Simulation summary

When one S atom on a free-standing h-BN monolayer with a single-hexagon pore (six atoms removed), each of the 6 pore-edge atoms saturated by one H (translocation transition state) is calculated with r²SCAN+rVV10 (remark: bonds of the sheet break open), the out-of-plane distance from the sheet's midplane is 0.31 Å, the q_Bader(S) is -0.34 e, the S magnetic moment integrated in the PAW sphere is 0.00 μB, the minimum S(guest)–N(sheet) distance is 1.77 Å, the minimum S(guest)–B(sheet) distance is 1.82 Å and the maximum displacement d_max of any atom in the sheet is 3.33 Å.

When a free-standing graphene membrane with a 21.8° 5-7 tilt grain boundary and one Br atom (landing-site geometry) is calculated with r²SCAN+rVV10, the out-of-plane distance from the sheet's midplane is 3.00 Å, the q_Bader(Br) is -0.49 e, the Br magnetic moment integrated in the PAW sphere is 0.27 μB, the minimum Br(guest)–C(sheet) distance is 3.02 Å and the maximum displacement d_max of any atom in the sheet is 0.06 Å.

When one Ne atom on free-standing pristine monolayer InSe (in its physisorption well) is calculated with r²SCAN+rVV10, the out-of-plane distance from the sheet's midplane is 5.45 Å, the q_Bader(Ne) is -0.01 e, the minimum Ne(guest)–Se(sheet) distance is 3.60 Å, the minimum Ne(guest)–In(sheet) distance is 4.06 Å, the maximum displacement d_max of any atom in the sheet is 0.01 Å and the net spin magnetic moment μs is 0.00 μB.

When 1H-MoS2 monolayer (free-standing) with two nearest-possible S vacancies on opposite faces, plus one N atom (landing-site geometry) is calculated with r²SCAN+rVV10, the out-of-plane distance from the sheet's midplane is 0.59 Å, the q_Bader(N) is -1.28 e, the N magnetic moment integrated in the PAW sphere is 0.04 μB, the minimum N(guest)–Mo(sheet) distance is 1.94 Å, the maximum displacement d_max of any atom in the sheet is 0.24 Å and the net spin magnetic moment μs is 1 μB.

We ran r²SCAN+rVV10 on In adatom on freestanding perfect graphene, biaxially stretched by 6% (at its landing site) (remark: this method missed its lab check) and found that its out-of-plane distance from the centre plane of the sheet is 2.38 Å.

We ran r²SCAN+rVV10 on single V atom on free-standing ML 1T-PtS2 with a top-bottom S vacancy pair at the shortest possible separation (saddle-point geometry for through-sheet diffusion) and found that its out-of-plane distance from the centre plane of the sheet is 1.29 Å, its q_Bader(V) is 1.31 e, its Hirshfeld magnetic moment of V is 1.78 μB, its total spin moment M_tot is 1 μB, its r_min(V–Pt) is 2.33 Å and its deformation energy of the sheet is 1.50 eV.

When single Sr atom on freestanding 1H-phase MoS2 monolayer with both S atoms removed from each of two neighbouring columns (at its landing site) is calculated with r²SCAN+rVV10 (remark: this method missed its lab check), the out-of-plane distance from the centre plane of the sheet is 2.81 Å.

We ran r²SCAN+rVV10 on one Se atom on free-standing graphene with a divacancy rebuilt as three pentagons and three heptagons (translocation transition state) (remark: bonds of the sheet break open) and found that its out-of-plane distance from the sheet's midplane is 0.03 Å, its q_Bader(Se) is 0.94 e, its Se magnetic moment integrated in the PAW sphere is 0.00 μB, its minimum Se(guest)–C(sheet) distance is 1.87 Å, its maximum displacement d_max of any atom in the sheet is 1.06 Å and its net spin magnetic moment μs is 0.00 μB.